Simulation summary

Compound	System	Method	Remark	Result
CH3Br adsorbed on Al-terminated Al3Ti(110)	-	rev-vdW-DF2	-	shortest Br-Al distance (adsorbate Br, surface Al) 2.88 angstrom; maximum C-H bond length within the adsorbate 1.10 angstrom; C–Br bond length in the adsorbate 1.97 angstrom
Al(CH3CH(CH2)CH3)3Br adsorbed on Al/Sc-terminated Al3Sc(111)	-	rev-vdW-DF2	-	shortest Br-Al distance (adsorbate Br, surface Al) 2.78 angstrom; shortest Br-Sc distance (adsorbate Br, surface Sc) 2.85 angstrom; shortest C-Sc distance (adsorbate C, surface Sc) 2.61 angstrom; shortest H-Sc distance (adsorbate H, surface Sc) 2.21 angstrom; Al–Br bond length in the adsorbate 2.69 angstrom; maximum Al-C bond length within the adsorbate 2.04 angstrom
Al(CH₃)₂BrCl adsorbed on the (110) facet of Al₃Ta with Al as the terminating layer	-	rev-vdW-DF2	-	shortest Br-Al distance (adsorbate Br, surface Al) 2.60 angstrom; shortest Cl-Al distance (adsorbate Cl, surface Al) 2.42 angstrom; Al–Br bond length in the adsorbate 2.49 angstrom; maximum Al-C bond length within the adsorbate 1.96 angstrom; Al–Cl bond length in the adsorbate 2.32 angstrom
TiBr4 adsorbed on bare NiAl(110)	coverage 1.08 per nm², intact	r²SCAN+rVV10	-	shortest adsorbate–surface Br–Al distance 2.62 angstrom; shortest adsorbate–surface Ti–Ni distance 2.26 angstrom; largest Br-Ti bond length change, adsorbed minus free molecule 0.214 angstrom
TiBr₄ adsorbed at the bare (0001) face of α-Al₂O₃	coverage 0.73 per nm², intact	r²SCAN+rVV10	partly dissociated, with a bond stretched by over 18%	shortest adsorbate–surface Br–Al distance 2.38 angstrom; shortest adsorbate–surface Ti–O distance 1.97 angstrom; largest Br-Ti bond length change, adsorbed minus free molecule 0.502 angstrom